Compound; Symmetry; Theory; Result
AlFe3Ni4; I4/mmm; r²SCAN; "mean atoms-in-molecules (AIM) charge on Fe 0.24 e; mean atoms-in-molecules (AIM) charge on Ni -0.66 e; mean atoms-in-molecules (AIM) charge on Al 1.91 e"
AgGaLa; P-6m2; r²SCAN; formation energy per atom -0.5 eV/atom
Li2CaPbF8; I-4; r²SCAN; "principal EFG component Vzz at the Ca site -0.89 ×10²¹ V/m²; ηQ(Ca) 0.00; Ca NQCC (absolute value) 0.879 MHz; maximum calcium nuclear quadrupole resonance (NQR) frequency 0.188 MHz; principal EFG component Vzz at the Pb site -3.50 ×10²¹ V/m²; ηQ(Pb) 0.00"
Au3Cu8Hf; R3m; r²SCAN; formation energy per atom -0.1 eV/atom
Cu3ScZr2; Cmmm; r²SCAN; "unscreened plasma frequency 3.61 eV; vF,rms 3.48 ×10⁵ m/s; ρλ 14.6 ×10⁻¹⁶ Ω m²; minimum plasma energy ħω_p 3.25 eV; maximum plasma frequency 3.82 eV; product of resistivity and electron mean free path along the most favourable axis 12.9 ×10⁻¹⁶ Ω m²"
Ge2N2O; Cmc2_1; HSE; calculated E_gap 4.1 eV
ZnGe2F6; C2/c; HSE; "calculated Eg (direct) 5.54 eV; calculated SOC-corrected band gap 5.42 eV"
AlAu8Sn2; C2/m; r²SCAN; "color coordinate L* 90; a* coordinate in CIELAB color space -2; colour coordinate b* 4; metric chroma C*ab 5"
C10H12N2O2S; P-1; r2SCAN+rVV10; "mean atoms-in-molecules (AIM) charge on C 0.36 e; mean atoms-in-molecules (AIM) charge on H 0.13 e; mean atoms-in-molecules (AIM) charge on O -1.20 e; mean atoms-in-molecules (AIM) charge on N -1.33 e; mean atoms-in-molecules (AIM) charge on S -0.01 e"
CaNaO4V; Cmcm; r²SCAN; "rigidity modulus 37.6 GPa; modulus of elasticity 97.5 GPa; Poisson coefficient 0.30; ρ_calc 3.05 g/cm³; B 79.5 GPa; universal anisotropy factor AU 0.72"
LaOS; Cmce; r²SCAN; conduction-band effective mass 0.73 m₀
MnNpO6Sr2; P2_1/c; r2SCAN+U; formation energy per atom -3.1 eV/atom
AlO9Sr3Ti2; P-3m1; r²SCAN; "Al 3p orbital occupancy per atom 0.6; barycentre of the filled part of the Al 3p band referenced to the Fermi energy -3.79 eV; Ti 3d orbital occupancy per atom 2.0; barycentre of the filled part of the Ti 3d band referenced to the Fermi energy -3.18 eV; O 2p orbital occupancy per atom 5.1; barycentre of the filled part of the O 2p band referenced to the Fermi energy -2.14 eV"
CoCuGe2Sr; I-4m2; r²SCAN; product of resistivity and electron mean free path along the least favourable axis 24.9 ×10⁻¹⁶ Ω m²
Al2Pd9Pt; P4/mmm; r²SCAN; "avg. Bader vol. (Pd) 16.1 Å^3; avg. Bader vol. (Pt) 17.1 Å^3; avg. Bader vol. (Al) 7.0 Å^3"
KO12P3Th2; C2/c; r²SCAN; "K 3p orbital occupancy per atom 6.0; normalized first moment of the occupied K 3p projected density of states about the VBM -10.87 eV; Th 6d orbital occupancy per atom 1.3; normalized first moment of the occupied Th 6d projected density of states about the VBM -3.76 eV; Th 5f orbital occupancy per atom 0.5; normalized first moment of the occupied Th 5f projected density of states about the VBM -2.42 eV"